Simulation summary

gaseous AlMe2(tBu)⁻, doublet, anion of: (tert-butyl)dimethylaluminium by ωB97X-D3(BJ) (remark: the ion is at best metastable) => length of the shortest bond between central Al and ligand C 2.016 Å, largest Al–C separation between centre and ligand 2.042 Å, angle C-Al-C 110 degrees
gaseous AlMe2(CH2tBu) by PBE0-D3(BJ) => shortest centre–ligand Al–C bond length 1.958 Å, longest Al–C distance from central atom to ligand 1.968 Å, intrinsic atomic orbital charge on the central Al 1.14 e, net Bader charge on the Al center 2.29 e
gaseous AlMeEt, name: ethyl(methyl)aluminium by ωB97X-D3(BJ) => length of the shortest bond between central Al and ligand C 1.972 Å, largest Al–C separation between centre and ligand 1.978 Å, angle C-Al-C 116 degrees
gaseous AlCpMe2⁺, doublet, cation of: (cyclopentadienyl)dimethylaluminium by ωB97X-D3(BJ) => length of the shortest bond between central Al and ligand C 1.950 Å, largest Al–C separation between centre and ligand 2.261 Å, angle C-Al-C 93 degrees, C-Al-Cp angle (min.) 123 degrees, max ∠(C–Al–Cp) 144 degrees
gaseous Al(EtCp)Me2⁻, doublet, rearranged, anion of: (ethylcyclopentadienyl)dimethylaluminium by ωB97X-D3(BJ) (remark: the ion is at best metastable) => distance between the closest pair of aluminum and carbon atoms 1.994 Å
gaseous AlMe2(iPr), name: isopropyldimethylaluminium by ωB97X-D3(BJ) => length of the shortest bond between central Al and ligand C 1.957 Å, largest Al–C separation between centre and ligand 1.966 Å, minimum bond angle θ(C–Al–C) 119 degrees, maximum C-Al-C angle 122 degrees
gaseous AlMe2(nPr), name: dimethyl(propyl)aluminium by ωB97X-D3(BJ) => length of the shortest bond between central Al and ligand C 1.957 Å, largest Al–C separation between centre and ligand 1.962 Å, minimum bond angle θ(C–Al–C) 119 degrees, maximum C-Al-C angle 121 degrees